First-principles data

r2SCAN run on non-crystalline InGaZnO4 formed by cooling at 3 kelvin per picosecond, O atom (bonded to 1 In, 1 Ga and 2 Zn; 3.32 Å from the defect) at interstitial H (charge -1; as a hydroxyl; nearest metals Zn at 2.3 Å, Zn at 2.6 Å, Zn at 2.6 Å, In at 2.7 Å and Zn at 2.9 Å) (remark: such values missed their lab check; a learned potential made the glass; metals trap two of the electrons, and in HSE06 such forms are almost never as stable as charge +1; includes a lasting rearrangement of the glass) finished: oxygen-17 quadrupolar coupling C_Q = 2.50 MHz, quadrupole asymmetry parameter η = 0.86
HSE06 + Boltzmann transport with a constant relaxation time run on CrB-type ZrPt, r2SCAN structure, axes a < c < b (remark: the same calculation in r2SCAN missed its lab check on Hall coefficients for a constant mean free path; the lattice has imaginary phonons at 295 K in one or more functionals) finished: weak-field ordinary Hall coefficient at 295 K with the magnetic field along the a axis = -8.80 ×10⁻¹⁰ m³/C, normal Hall coefficient at 295 K (low field along b, negative for n-type conduction) = -3.00 ×10⁻¹⁰ m³/C, normal Hall coefficient at 295 K in a weak magnetic field parallel to c (negative for n-type conduction) = -3.44 ×10⁻¹⁰ m³/C, direction-averaged initial slope dρ_H/dB of the ordinary Hall resistivity at 295 K (negative if electron-like) = -5.08 ×10⁻¹⁰ m³/C
ωB97M-V/C-PCM//B3LYP-D4 with no outer waters run on formation of [FeCl4]⁻ from [FeCl3(H2O)3] and Cl⁻ in aqueous solution with release of 3 H2O (remark: the same calculation in ωB97M-V/SMD missed its lab check) finished: log K for binding at 25 °C = 7.2
HSE06 run on h-BN (P63/mmc), Cl on N's site, with the pure elements as reservoirs (remark: not checked against measurements) finished: formation energy with the Fermi level at midgap = 7.61 eV, equilibrium charge state for a mid-gap Fermi level = 0.00 e, defect formation energy at the valence band maximum (q = +2) = 3.30 eV, defect formation energy at the valence band maximum (q = +1) = 5.42 eV, defect formation energy at the valence band maximum (q = 0) = 7.61 eV, defect formation energy at the valence band maximum (q = -2) = 17.58 eV
r2SCAN run on bare p(2×2) buckled-dimer (100) surface of silicon modified by adding 5.1 HF per square nanometer, recoil ejection of F from the surface, kick along the outward normal to the F atom, which has 1 F-Si bond to the surface and is outermost, 1.18 nm² cell at 0 K (remark: this method missed its lab check on differences between elements' cohesive energies) finished: rigid dissociation energy for loss of neutral F (no atoms relaxed) = 6.22 eV
scalar-relativistic r²SCAN run on Cr + Ge system (two neutral atoms in free space), lowest electronic state found, the interaction energy over the bare nuclei's repulsion (remark: not checked against measurements) finished: ratio of the interatomic potential to the unscreened nuclear Coulomb repulsion at 0.25 Å = 0.186, ratio of the interatomic potential to the unscreened nuclear Coulomb repulsion at 0.3 Å = 0.145, ratio of the interatomic potential to the unscreened nuclear Coulomb repulsion at 0.35 Å = 0.116, ratio of the interatomic potential to the unscreened nuclear Coulomb repulsion at 0.4 Å = 0.0925, ratio of the interatomic potential to the unscreened nuclear Coulomb repulsion at 0.45 Å = 0.0719, ratio of the interatomic potential to the unscreened nuclear Coulomb repulsion at 0.5 Å = 0.0565
harmonic transition-state theory on optB88-vdW//rev-vdW-DF2 run on surface step WOF4* + H* → WOF3* + HF* on the (110) face of tungsten (remark: the same calculation in rev-vdW-DF2 missed its lab check on barriers; the saddle is only one stage's, and another may be higher; a lower path, on which other bonds change too, may exist; DFT didn't follow the whole path) finished: base-10 logarithm of the per-site forward rate constant in s⁻¹ at 200 °C and unit coverages = -8.6, base-10 logarithm of the per-site forward rate constant in s⁻¹ at 300 °C and unit coverages = -4.7, base-10 logarithm of the per-site forward rate constant in s⁻¹ at 400 °C and unit coverages = -2.0, lg(k_rev/s⁻¹) at 300 °C, site-normalised, unit coverages = 1.8
HSE06 run on D022 VNi3, r2SCAN structure finished: ballistic conductance per unit area across the (001) plane = 0.564 ×10¹⁵ S/m², ballistic conductance per unit area across the (100) plane = 0.593 ×10¹⁵ S/m², ballistic conductance per unit area across the (110) plane = 0.638 ×10¹⁵ S/m², ballistic conductance per unit area across the (101) plane = 0.587 ×10¹⁵ S/m², ballistic conductance per unit area across the (111) plane = 0.629 ×10¹⁵ S/m²
RPBE//rev-vdW-DF2 run on the reaction Al(CH3CH(CH2)CH3)3I* + TiI3* → Al(CH3CH(CH2)CH3)2I* + Ti(CH3CH(CH2)CH3)I3* on Al-terminated Al3Ti(110) (remark: only an estimate, as no saddle converged) finished: activation barrier with respect to the separately adsorbed reactants = 1.62 eV
transition-state theory with Eckart tunneling on r²SCAN-D4//ωB97X-D3(BJ) run on gas-phase metathesis of SnCl4 with SiH3N(CH3)2 to form Sn(N(CH3)2)Cl3 and SiH3Cl (remark: not checked against measurements) finished: log10 k at 100 °C (high-pressure limit, k in cm³ molecule⁻¹ s⁻¹) = -20.2, log10 k at 200 °C (high-pressure limit, k in cm³ molecule⁻¹ s⁻¹) = -19.2, log10 k at 300 °C (high-pressure limit, k in cm³ molecule⁻¹ s⁻¹) = -18.6, log10 k at 400 °C (high-pressure limit, k in cm³ molecule⁻¹ s⁻¹) = -18.1
r²SCAN+rVV10 run on planar-constrained hexagonal h-AlN with 25% of the cations replaced by Ca and 25% by Zr, stress-free, one quasi-random Al24Ca12Zr12N48 cell finished: V/N_cation = 25.12 Å³, c/a axial ratio = 1.262
PBE0-D3(BJ)//ωB97X-D3(BJ) run on the gas-phase dissociative electron attachment e⁻ + Zr(NH2)(NMe2) → Zr(NMe2)⁻ + NH2 (remark: not checked against measurements; a ground state's spin is unsure) finished: thermochemical threshold at 0 K = 3.77 eV
rev-vdW-DF2 run on bare Cu2O(111), ordered monolayer of the carboxylic acid C19H38O2 (R-COOH → RCOO* + H*, R = octadecyl, H* on a surface anion), 3.23 molecules per nm², 1 per cell (remark: this kind of calculation missed its lab check; such changes were mostly too negative; a non-stoichiometric surface may be more stable; protons moved, so the layer isn't quite the equation's product; includes a rearrangement of the surface) finished: coating-induced vacuum level shift without band bending = -1.38 eV
r2SCAN run on ditantalum carbide (P-3m1, #164), interstitial nickel diffusion (remark: not checked against measurements) finished: barrier to migration parallel to the (001) plane = 2.67 eV, upper-bound activation energy for migration in three dimensions = 4.03 eV, highest saddle-point energy along the Ni diffusion path relative to bulk Ni = 6.32 eV
r²SCAN + Boltzmann transport run on Si-terminated IrSi(101) surface, MnP structure type, atomically flat and clean, cut with its top layer 0.52 Å above the next (Si) layer, termination variant 1, primitive surface cell (remark: this method missed its lab check on pure metals) finished: diffusivity of surface scattering, 1 - p (0 if perfectly specular) = 0.731, one surface's contribution to (ρ − ρ0)d in a thick film, averaged over all current directions = 24.33 μΩ cm nm, resistivity size-effect coefficient per surface, Δρ × t, thick-film limit, transport along [010] = 0.36 μΩ cm nm, resistivity size-effect coefficient per surface, Δρ × t, thick-film limit, transport along [10-1] = 48.43 μΩ cm nm, 1 - p, unrelaxed (0 for a specular surface) = 0.671, excess resistivity × film thickness per surface, thick-film limit, assuming completely diffuse surface scattering = 33.29 μΩ cm nm
rev-vdW-DF2 run on SiClF2 adsorbed on Si-terminated ZrSi2(021) (axes c < a < b) finished: net charge of the adsorbed species by Bader analysis = -0.51 e, ΔΦ_ads at an area of 0.92 nm² per adsorbate = 0.21 eV, wavenumber of the stiffest harmonic adsorbate mode = 889 1/cm
B2GP-PLYP-D3(BJ)//ωB97X-D3(BJ) run on gas-phase dissociation GaMe2(OEt) → GaMe2 + OEt (remark: not checked against measurements; a structure keeps a stray imaginary mode) finished: bond dissociation energy D_0 = 4.13 eV
r²SCAN+rVV10 run on periodic bulk crystal of PdCl2 (Pnnm), etch reaction PdCl2(s) + Hacac(g) → PdCl(acac)(g) + HCl(g) finished: net reaction energy per atom removed = 2.40 eV
r²SCAN+rVV10 run on amorphous SiO2 bearing 4.1 OH groups per square nanometer, C atom (in C3H7AlO; bonded to 3 H and C; one of 2 alike) of the adsorbed product of the step O-H* + O-AlMe(OiPr)* → (O)2Al(OiPr)* + CH4 (earlier: AlMe2(OiPr) monomer binds at O-H and loses Me as CH4), coverage 0.69 per nm² (remark: one small patch, and a learned potential made the glass; the surface is metastable, as it has a lower form; the product may have lower forms) finished: d(C–H) = 1.09 Å, d_C-C = 1.52 Å, vertical offset Δz from the highest non-H atom of the pre-adsorption surface = 3.5 Å
r2SCAN run on C at the Σ9 (221)[1-10] symmetric tilt grain boundary in fcc Ir, interstitial, 2.25 solute atoms per nm² finished: nearest-neighbour C–Ir spacing (minimum) = 2.01 Å, Bader charge on the carbon solute = -0.55 e, expansion normal to the boundary relative to the clean boundary = 0.08 Å
r2SCAN run on regular Si-Si bond near the SiO2/Si0.5Ge0.5(001) interface with Si0.5Ge0.5 strained to Si, 1.6 Å into the Si0.5Ge0.5 from interface 1, total charge 0, reaction: Si-Si + HF → Si-F + H-Si (remark: one path at one site in one model; the products have a lower arrangement; only H's modes are counted; not checked against measurements) finished: ZPE correction to the forward barrier (H) = -0.142 eV, forward-barrier shift from zero-point motion with deuterium = -0.100 eV, ΔZPE‡_rev (H) = -0.098 eV, ZPE correction to the reverse activation energy (D) = -0.070 eV, zero-point energy contribution to ΔE of reaction, with hydrogen = -0.043 eV, ΔE_ZPE (reaction, D) = -0.031 eV
r2SCAN run on hafnium(III) nitride (Fm-3m, #225), hafnium vacancy migration, self-diffusion, rich limits set by the pure elements or spontaneous vacancies, ignoring other compounds (remark: this method missed its lab check; diffusion in real samples may be far faster) finished: activation energy of diffusion with equilibrium vacancies, Hf-rich = 5.63 eV, activation energy of diffusion with equilibrium vacancies, N-rich = 4.74 eV
HSE06 run on HfO2/SiO2/(001) Si heterostructure, Si atom (bonded to 1 O at 1.64 Å and 3 Si at 2.38 to 2.47 Å; 1.3 Å from the defect's centre; 0.2 Å into the Si from the Si/SiO2 interface at the channel's lower face) at an O vacancy (charge 0; 0.9 Å into the amorphous SiO2 from the Si/SiO2 interface at the channel's lower face) in a stack (remark: one small model of the interface) finished: ground-state Si partial charge from intrinsic atomic orbitals = 0.48 e
rev-vdW-DF2 run on reaction Co(iPr-amd)2(g) + 3/2 Al(CH3)2Cl(g) → CoAl(s) + 1/2 AlCl3(g) + 17/6 CH3CHCH2(g) + 2 CH3CN(g) + 2 HCN(g) + 9/2 CH4(g), iPr-amd: N,N'-diisopropylacetamidinate (remark: this method missed its lab check, putting depositions too far uphill) finished: reaction energy without zero-point or thermal corrections = 3.06 eV, reaction Gibbs energy at 200 °C with all gaseous species at partial pressures of 1 bar = -4.43 eV, reaction Gibbs energy at 300 °C with all gaseous species at partial pressures of 1 bar = -5.83 eV, reaction Gibbs energy at 400 °C with all gaseous species at partial pressures of 1 bar = -7.21 eV
HSE06 run on β-Ga2O3 (C2/m), As on O's site, on the O site with 3 Ga neighbours at a mean 1.87 Å, net spin 1 μB at charge +2 and 0 μB at charge +1, in a metastable form at charge +2 (remark: one charge is never the lowest (negative U); such values missed their lab check) finished: 0 K emission peak width (FWHM) for capture of a CBM electron by the +2 charge state = 0.55 eV
ωB97M-V/SMD//B3LYP-D4 run on aqueous Ge-Sn oxidation by CH3CO3H (GeSn cluster model: GeH3-SnH3), 3 further explicit waters, etchant at 1 mol/L, one-step oxidation (remark: this method missed its lab check; B3LYP-D4 and ωB97M-V disagree, so the saddle may be misplaced; probably too high, as this functional overestimates saddles with a long O-O bond) finished: activation free energy at 25 °C (largest rise from the reactants or any earlier minimum) = 139.0 kJ/mol, log10 of the reaction rate per bond in 1/s from the Eyring equation at 25 °C with 1 M etchant = -11.6, log k2 (Eyring, per bond, k2 in M⁻¹ s⁻¹, 25 °C, infinite dilution) = -11.6
HSE06-D3(BJ)//r²SCAN+rVV10 run on bare TiO2 anatase (101), ligand transfer O* + SOCl2 → O-SOCl* + Cl*, which hands Cl to a top Ti atom (originally bonded to 5 O), 1.55 nm² cell (remark: not checked against measurements) finished: adsorption energy before reaction (negative if bound) = -0.90 eV, energy change from the separated reactants to the product = -1.47 eV, reaction energy relative to the separated reactants, at the most favorable site found = -2.08 eV
PBEsol + Boltzmann transport run on bcc Mo(110) with one adsorbed Ru atom per cell, 112 Å² surface cell (remark: the same calculation in r2SCAN missed its lab check) finished: diffusivity of surface scattering, 1 - p (0 if perfectly specular) = 0.399, one surface's contribution to (ρ − ρ0)d in a thick film, averaged over all current directions = 4.09 μΩ cm nm, resistivity size-effect coefficient per surface, Δρ × t, thick-film limit, transport along [001] = 4.68 μΩ cm nm, resistivity size-effect coefficient per surface, Δρ × t, thick-film limit, transport along [1-10] = 3.50 μΩ cm nm, diffuse-scattering cross-section of a single defect = 32.7 Å², Δ(ρt)/nd with nd in nm⁻² (clean surface as reference) = 3.35 μΩ cm nm
RPBE//rev-vdW-DF2 run on SiBr2N(CH3)2 on the Si-terminated (110) surface of Mo3Si (remark: the same calculation in rev-vdW-DF2 missed its lab check) finished: E_f vs. CH4(g), NH3(g), SiH4(g), HBr(g) and H2(g) = 0.08 eV
HSE06 on r²SCAN geometries run on amorphous oxide with a metal composition of In:Ga:Zn = 1:4:1, Ga atom (neighbours O at 1.85, 1.85, 1.88 and 1.88 Å; nearest metal Ga at 3.02 Å; 2.41 Å from the defect) at an O vacancy holding two H (charge +1; as two H on metals; the missing O was bonded to 3 Ga and 1 Zn; nearest metals Ga at 1.8 Å, Ga at 2.0 Å, Ga at 2.4 Å, Zn at 2.5 Å and Ga at 3.5 Å) (remark: a learned potential made the glass; the structure isn't a minimum in HSE06; this method's Ga and In couplings were 30 to 70% too small in two measured radicals; the isotropic part lacks core polarization; this form is never the stable one in HSE06) finished: ⁶⁹Ga isotropic hyperfine coupling constant = -16.0 MHz, principal value of A(⁶⁹Ga) with the smallest magnitude = -15.4 MHz, intermediate-magnitude principal component of the gallium-69 hyperfine interaction = -16.1 MHz, largest-magnitude principal component of the gallium-69 hyperfine interaction = -16.3 MHz
B2GP-PLYP-D3(BJ)//ωB97X-D3(BJ) run on the gas-phase dissociation MoBr(CO) → Mo(CO) + Br (remark: not checked against measurements) finished: bond dissociation energy D_0 = 4.33 eV
optB88-vdW//r²SCAN+rVV10 run on disordered RuO2 layer on Ru(0001), with 3.8 OH per nm² (a model of ruthenium's native oxide), reaction O-H* + WF6 → O-WF5* + HF, 1.57 nm² cell (remark: not checked against measurements; its electronic state is in doubt; one patch of a glass that a learned potential made; other bonds change too) finished: energy change of reaction from isolated reactants to adsorbed products = -0.22 eV, E(separated products) − E(separated reactants) = -0.18 eV, energy of desorption of the volatile product = 0.04 eV